Computed values

Compound	Space group	System	Functional	Electron affinity [eV]
Al2Ga2InSb5	Cm	(010) surface, film 6.6 angstroms in thickness	optPBE-vdW	4.74
RaO	-	(11-20) thin film, ≈12-Å-thick layer	r²SCAN	0.71